Simulation summary

Q: What does HSE06 give for alpha-GeTe [R3m]?
A: The computed band gap is 0.8 eV.
As measured, it has an optical gap of 0.5 eV.

Q: What does r2SCAN give for TaWN2 [Cm, monoclinic] (under biaxial strain of -0.8% in the (001) plane)?
A: The average volume per atom is 12 Å³ per atom.

Q: What does LDA give for IrRh [P4/mmm, tetragonal]?
A: The computed band gap is 0.0 eV.

Q: What does r2SCAN give for wurtzite AlSb [P63mc, hexagonal] (-2.25% uniaxial strain parallel to [0001])?
A: The computed minimum vertical band gap is 1.166 eV.
As measured, unstrained AlSb (phase not stated) has a smallest direct gap of 2.38 eV (25 K).

Task: estimate the LDA result for GaBP2 [P-4m2, tetragonal] (remark: without LO-TO splitting).
Answer: maximum zone-center phonon frequency (no LO-TO splitting) 679 cm⁻¹

Q: What does PBE give for HfNb2N3 [P2/m, monoclinic] (under an applied pressure of 15 GPa)?
A: The computed band gap is 0.0 eV.

Task: estimate the PBE+D3(BJ) result for TiZrSe3Te [P21/m].
Answer: ΔE_f -1.1 eV per atom

Task: estimate the r2SCAN result for Ta2WCN2 [Pm, monoclinic] (+1.2% uniaxial strain parallel to [001]).
Answer: computed band gap 0.0 eV

Q: What does SevenNet-l3i5 (machine-learned potential) give for LaAlY2O6 [P3m1]?
A: The ΔE_f is -3.1 eV per atom.

Task: estimate the LDA result for ZrMoCu6 [Pmm2, orthorhombic].
Answer: electronic DOS in a window of about ±0.2 eV centered on the Fermi energy 0.431 states/eV per atom

Q: What does revTPSS give for a 2D form of BiSbS3?
A: The E_vac − E_VBM is 6.3 eV.

Task: estimate the PBEsol result for WTi3O8 [C222, orthorhombic] (under biaxial strain of -1.5% in the (010) plane).
Answer: magnetic moment 0.1 μ_B/atom

Q: What does PET-OMat-S (machine-learned potential) give for Ga3AlO6 [Cm, monoclinic] (under biaxial strain of +1.6% in the (001) plane)?
A: The strain energy per atom is 5.878 meV per atom and the average in-plane stress (tensile positive) is 5.329 GPa.

Q: What does GFN1-xTB (tight binding) give for β-Si3N4 [P63/m] (+2% biaxial strain in the (10-10) plane) (remark: doubtful)?
A: The effective mass of electrons is 1.37 m_e.
In experiments on Si3N4 (amorphous), the electron mass is 0.5 m_e (film, approximate value).

Task: estimate the rev-vdW-DF2 result for AlBNSb [P3m1, trigonal].
Answer: D_calc 4.508 g/cc, mean NN distance 2.190 Å, unit-cell edge length a 2.776 Å, length of lattice vector c 9.578 Å and avg. NN distance at the Sb site (9 neighbors) 2.894 Å

Q: What does GLLB-SC give for NaCl-type SrS?
A: The computed minimum vertical band gap is 5.284 eV.
Experimentally, it has a smallest direct gap of 4.83 eV (NaCl structure, 2 K, at X).